Q: What does TASK on r2SCAN+rVV10 geometries give for a shorted capacitor of polar (Pca21) Hf0.5Zr0.5O2 (001) between N-ended TiN(111) electrodes (8 cation planes thick, ordered alloy, rock-salt TiN strained to fit the film, abrupt single-domain model, polarization counted from cubic fluorite, with 1/2 O removed for each outermost cation at its top interface, polarized toward the top interface) (remark: the same calculation in HSE06 missed its lab check; an electrode reconstructed)?
A: The electron Schottky barrier height with polarization pointing away from the interface is 2.91 eV, the EC − EF at the interface that the polarisation points towards is 3.09 eV, the p-type SBH (polarization away from the interface) is 2.46 eV and the hole injection barrier at the electrode to which the polarization points is 2.28 eV.

Q: What does PBEsol give for the band of the symmetric C-H stretch of CH3 bonded to three Mo (one mode per cell) at the reacting site after the step AlMe3 → AlMe2* + Me* on bare Mo(110) (1.1 nm² cell) (remark: not checked against measurements; the product may have lower forms)?
A: The infrared intensity I⊥ (per cell, field perpendicular to the surface plane) is 0.6 km/mol.

Q: What does r2SCAN + T-matrix and Boltzmann transport give for bismuth substituting for gallium (Bi_Ga) in β-gallium(III) oxide (octahedral Ga site, neutral, 1e20 defects/cm³) (remark: this method missed its lab check)?
A: The mean inverse phonon lifetime at 1.5 THz from the defect mass difference alone is 2.8 ns⁻¹, the mean inverse phonon lifetime at 2 THz from the defect mass difference alone is 18 ns⁻¹, the mean inverse phonon lifetime at 3 THz from the defect mass difference alone is 100 ns⁻¹, the mean inverse phonon lifetime at 4 THz from the defect mass difference alone is 53 ns⁻¹ and the mean inverse phonon lifetime at 6 THz from the defect mass difference alone is 29 ns⁻¹.

Task: estimate the HISS result for a zirconium–hydrogen defect pair (Zr_Si–H_i) in α-quartz silicon dioxide in P3_221, No. 154 (net spin 1 μB at charge 0 and 0 μB at charge -1, in a metastable form at charge 0) (remark: one charge is never the lowest (negative U); such values missed their lab check).
Answer: Franck–Condon shift dFC in charge state 0, from the geometry of charge state -1 2.38 eV and Franck–Condon shift dFC in charge state -1, from the geometry of charge state 0 3.28 eV

Q: What does LDA on r2SCAN+rVV10 geometries give for an m-ZrO2 (111) slab in vacuum (P21/c, 6 cation layers) (bare, doped with 1 Si for Zr per 49 Å² cell, dopants in the outermost cation layer) (remark: the same calculation in r2SCAN+rVV10 missed its lab check)?
A: The Si segregation energy relative to the slab centre (negative if favourable) is -1.811 eV per Si.

Q: What does r2SCAN molecular dynamics give for the recoil ejection of F from the surface of HF-modified (0.9 nm⁻²) reconstructed a-Al2O3 surface with OH (kick along the outward normal to the F atom, which has 1 F-Al bond to the surface and lies 0.72 Å below the highest atom, 1.11 nm² cell at 0 K) (remark: not checked against measurements; the fragment may still share charge with the slab where its flight was stopped; a learned potential made the glass)?
A: The threshold recoil energy is 8.54 eV and the threshold recoil energy normalized to the frozen-atom removal energy is 1.19.

Task: estimate the HSE06 on r2SCAN geometries result for an O atom (bonded to 2 In and 2 Zn at 2.03 to 2.20 Å) in amorphous In-Ga-Zn oxide (In:Ga:Zn = 2:1:3) (defect-free, quenched sample 6) (remark: such values missed their lab check; a learned potential made the glass).
Answer: ¹⁷O NMR quadrupolar coupling parameter C_Q 3.15 MHz

Q: What does ωB97X-D3(BJ) give for gaseous Cr(CO)4(NCMe) (name: (acetonitrile)tetracarbonylchromium)?
A: The zero-point energy is 2.223 eV.

Task: estimate the LAK on r2SCAN geometries result for an In atom (bonded to 6 O; 3.61 Å from the defect) at an O vacancy with one H 2.8 Å away (charge -1; as H on metal; the missing O was bonded to 3 In; the metals nearest to the vacant site are In at 1.4 Å, Zn at 2.0 Å, Zn at 2.4 Å, In at 2.5 Å and Zn at 3.2 Å) in amorphous InZnO_x (In/Zn = 2/1) (remark: such values missed their lab check, which had only other elements; a learned potential made the glass; the structure isn't a minimum in HSE06; it may ionize in a larger cell; metals trap two of the electrons, and in HSE06 such forms are almost never as stable as charge +1; the sign means little, as η is near 1).
Answer: indium-115 quadrupolar coupling C_Q 162 MHz

Task: estimate the r2SCAN result for an O atom (bonded to 3 In and 1 Zn at 2.03 to 2.22 Å) in amorphous In-Ga-Zn oxide (In:Ga:Zn = 5:1:3) (defect-free, quenched sample 6) (remark: such values missed their lab check; a learned potential made the glass).
Answer: ¹⁷O NMR quadrupolar coupling parameter C_Q -1.33 MHz and quadrupolar asymmetry parameter ηQ 0.64

Task: estimate the rev-vdW-DF2//r2SCAN+rVV10 result for the reaction NiI* + F* + SiI4(g) → NiI2* + SiFI3(g) at a top Ni atom (originally bonded to 5 F) on NiF2(110) surface (1.20 nm² cell) (remark: not checked against measurements; its electronic state is in doubt).
Answer: energy of reaction for ligand uptake -0.15 eV

Q: What does B2GP-PLYP-D3(BJ)//ωB97X-D3(BJ) give for the gas-phase dissociative electron attachment e⁻ + PdCl2(cod) → PdCl(cod) + Cl⁻ (cod: 1,5-cyclooctadiene) (remark: not checked against measurements)?
A: The Eth (thermochemical, 0 K) is -0.49 eV.

Q: What does HSE06 give for a fluorine–oxygen defect pair (F_i–O_i) in germanium (Ge) (at the measured lattice, charge +1, Cs symmetry, local vibrational mode: the 3rd highest of 4, mainly a stretch of Ge-F)?
A: The ω_harm (64-site cell, 1 k-point) is 483 cm^-1.

Task: estimate the r2SCAN on HSE06 geometries result for a manganese–fluorine defect pair (Mn_Ga–F_i) in gallium(III) nitride (GaN) (charge -1, spin 2, about Cs symmetry, nucleus: Ga with 4 N at 1.94 to 1.95 Å, 3.19 Å from the atom with the most spin, mean of 2 alike) (remark: the isotropic part lacks core polarization; in a test radical the isotropic part was over 25% off the all-electron value).
Answer: gallium-69 contact hyperfine constant 19.7 MHz and dipolar hyperfine coupling T(⁶⁹Ga) (A∥ = A_iso + 2T) 1.09 MHz

Q: What does r2SCAN give for a vacancy–hydrogen defect pair (Vac_Cd–H_i) in cadmium telluride (CdTe) (charge -1) (remark: such values missed their lab check, which had only other elements)?
A: The Te 3d binding energy shift relative to defect-free bulk in the initial-state approximation (single atom 2.4 Å from the defect centre) is 0.38 eV, the initial-state Te 3d core-level binding-energy shift relative to the perfect crystal, averaged over 3 atoms 2.9 Å from the defect center is -0.71 eV, the initial-state Cd 3d core-level binding-energy shift relative to the perfect crystal, averaged over 3 atoms 4.2 Å from the defect center is -0.08 eV, the initial-state Cd 3d core-level binding-energy shift relative to the perfect crystal, averaged over 5 atoms 4.6 Å from the defect center is -0.37 eV and the initial-state Cd 3d core-level binding-energy shift relative to the perfect crystal, averaged over 3 atoms 5.1 Å from the defect center is -0.40 eV.

Q: What does HSE06 give for a near-interface V_O–F complex for Hf0.5Zr0.5O2/SiO2 on Si(001) (0.1 Å into the amorphous Hf0.5Zr0.5O2 from interface 2, the first interface of SiO2 with Hf0.5Zr0.5O2) (remark: one site in one model; not checked against measurements)?
A: The E_bind (isolated F atom reference, EF = E_CBM(Si), > 0 if bound) is 5.22 eV.

Task: estimate the r2SCAN on r2SCAN+rVV10 geometries result for a C atom (in C5HF6O2; bonded to 3 F and C; one of 2 alike) of reacted hexafluoroacetylacetone (enol) (split into C5HF6O2 (on Mg) and H (on O)) on bare MgO(100) (coverage 0.71 per nm²) (remark: other products may be lower).
Answer: Q_Bader of C (ground state) 1.81 e

Task: estimate the PBEsol result for a 3-atom Mn cluster on the bare, p(2×2)-reconstructed Si(100) surface with buckled dimers (lowest form found, unreacted with the surface) (remark: the same calculation in r2SCAN+rVV10 missed its lab check; an atom lies within the surface; the flat form isn't level).
Answer: per-atom atomisation energy of the adsorbed cluster into gas-phase atoms, leaving the clean slab 3.57 eV

Task: estimate the r2SCAN result for an O atom (bonded to 5 In at 2.12 to 2.62 Å) in amorphous InZnO_x (In/Zn = 5/1) (defect-free, quenched sample 4) (remark: such values missed their lab check; a learned potential made the glass).
Answer: ¹⁷O NMR quadrupolar coupling parameter C_Q 3.72 MHz and quadrupolar asymmetry parameter ηQ 0.65

Q: What does HSE06 ΔSCF give for an O atom (bonded to 2 Ge at 1.74 to 1.80 Å with an angle of 167°; 1.8 Å from the defect's centre; 0.5 Å into the Ge from the interface) at a Ge dangling bond (backed by two Ge and one O) (charge -1; 0.3 Å into the Ge from the interface) in a stack of GeO2 on Ge(001) (remark: atoms' shifts narrowly missed their lab check; one small model of the interface; includes this model's interface dipole)?
A: The O 1s BE shift (reference: mean peak position inside the amorphous GeO2, defect absent) is -2.19 eV.

Q: What does DD-PBE0 on HSE06 geometries give for a germanium–hafnium defect pair (Ge_Al–Hf_Al) in aluminum nitride (AlN) (charge +1, spin 1/2, about C1 symmetry, nucleus: Hf with 4 N at 2.02 to 2.08 Å, part of the defect, 2.89 Å from the atom with the most spin) (remark: this charge is never the stable one; the isotropic part lacks core polarization)?
A: The ¹⁷⁷Hf Fermi contact hyperfine interaction is 54.4 MHz and the ¹⁷⁷Hf anisotropic hyperfine parameter b (A∥ = a + 2b) is 18.7 MHz.

Q: What does HSE06+D3(BJ)//r2SCAN+rVV10 give for Ti_4/ML-MoTe2 (ML = monolayer) (unreacted with the surface) (remark: the same calculation in r2SCAN+rVV10 missed its lab check; rests on an intact structure that is metastable against reacting with the surface; the program warned about an electronic state)?
A: The flat-lying to heaped or upright conversion energy is 0.41 eV.

Task: estimate the ωB97M-V/SMD//B3LYP-D4 result for TS1 for F⁻ cleaving the Si-N bond of Si(NH2)3-NH2, a Si3N4 cluster model, in water (4 further explicit waters, etchant at 1 mol/L, associative path; at this point: Si-F forms).
Answer: Si-N Wiberg bond order (bond to the leaving group) 0.79, central Si atomic charge (IAO) 1.72 e, IAO charge on the leaving N -1.05 e and WBI(Si–F, forming) 0.19

Task: estimate the PBEsol ΔSCF on r2SCAN+rVV10 geometries result for a B atom (in BCl2; bonded to 2 Cl, and to O of the surface) of reacted BCl3 (split into BCl2 (on O) and Cl (on Zn)) on fluorinated wurtzite ZnO(10-10), with 11.9 F per nm² (coverage 0.75 per nm²) (remark: not checked against measurements; the surface is metastable, as it has a lower form; other products may be lower).
Answer: B 1s core-level shift with respect to B bound to 3 Cl atoms in gaseous BCl3 -0.65 eV

Task: estimate the binary-encounter-Bethe (BEB) theory on G0W0 levels//ωB97X-D3(BJ) result for gaseous AsHBr (name: bromohydridoarsenic) (remark: not checked against measurements).
Answer: total EI cross section (70 eV) 8.94 Å², total EI cross section (100 eV) 8.20 Å², total EI cross section (200 eV) 5.98 Å², total EI cross section (500 eV) 3.28 Å² and total EI cross section (1000 eV) 1.93 Å²

Q: What does PBEsol on HSE06 geometries give for an aluminum–silicon defect pair (Al_Si–Si_Hf) in zircon-type hafnium orthosilicate (charge 0, spin 1/2, about C1 symmetry, nucleus: O with 1 Si at 1.63 Å and 2 Hf at 2.13 to 2.24 Å, 4.92 Å from the atom with the most spin) (remark: a lower, rearranged state exists)?
A: The a_iso(¹⁷O) is -3.25 MHz, the axial component of the ¹⁷O hyperfine tensor, (A∥ − A_iso)/2 is -4.58 MHz and the atomic spin population (Voronoi partitioning) is 0.028 electrons.

Q: What does r2SCAN+rVV10 give for the reaction Cr(CO)6 → Cr(CO)5* + CO (neutral ligand's displacement) on hydroxylated monoclinic HfO2(-111), with 2.3 terminal OH and 2.3 bridging OH per nm² (1.31 nm² cell) (remark: a more strongly bound state lies off this path)?
A: The zero-point energy correction to the activation energy from the adsorbed state is -0.07 eV and the zero-point energy correction to the adsorption energy before reaction is 0.03 eV.

Q: What does r2SCAN give for an O atom (bonded to 1 In and 3 Zn; 2.93 Å from the defect) at an O vacancy holding two H (charge +2; as one H on metal and a hydroxyl; the missing O was bonded to 4 Zn; nearest metals Zn at 1.9 Å, Zn at 1.9 Å, Zn at 2.1 Å, Zn at 3.2 Å and Zn at 3.4 Å) in amorphous InZnO_x (In/Zn = 1/3) (remark: not checked against measurements; a learned potential made the glass; without the cell's charged background, about 0.2 eV higher per unit of positive charge; with the core hole its sign may differ)?
A: The O 1s binding energy shift without final-state effects, relative to the O average in the defect-free film is 0.62 eV and the O 1s BE shift (initial state only, same atom, defective minus pristine) is 0.40 eV.

Q: What does rev-vdW-DF2 give for the dissociation of adsorbed HCOOH into COOH* and H* on Rh(111) bearing 1.3 hexafluoroacetylacetonate per nm² (1.57 nm² cell, hfac: hexafluoroacetylacetonate) (remark: this method missed its lab check on clean surfaces' barriers; any barrier to entering the layer is left out)?
A: The apparent activation energy relative to the gas-phase reactant is -0.42 eV.

Task: estimate the PW6B95-D3(BJ)//ωB97X-D3(BJ) result for the reactant-side complex in the gas-phase protolytic ligand exchange Ti(CH3)Cl3 + (CH3)2NNH2 → Ti(CH3N(CH3)NH)(CH3)Cl2 + HCl (singlet) (remark: not checked against measurements).
Answer: enthalpy relative to the separated reactants at 298 K -66.4 kJ/mol

Q: What does HSE06 give for a gallium–zinc defect pair (Ga_Zn–Zn_Ga) in IGZO (InGaZnO4) in P2/m, No. 10 (with its cations ordered, net spin 1 μB at charge +1 and 0 μB at charge 0, in a metastable form at charge 0)?
A: The donor level (+/0) above Ev is 0.28 eV and the donor level (+/0) below Ec is 2.73 eV.

Task: estimate the r2SCAN ΔSCF on HSE06 geometries result for a Hf atom (bonded to 6 O at 2.02 to 2.32 Å and 2 F at 2.14 to 2.50 Å; bonded to the added F; 0.2 Å into the amorphous HfO2 from the interface) at an O vacancy with added 2 F (charge 0; 0.2 Å into the amorphous HfO2 from the interface) in a stack of all-amorphous HfO2-on-InGa3Zn2O8 stack (remark: atoms' shifts narrowly missed their lab check; one small model of the interface; includes a wider rearrangement of the stack; a lower structure may be missing; the frozen core made Hf's shifts 21% too large in test molecules).
Answer: ΔEB(Hf 4f) relative to the same atom in the defect-free system 0.46 eV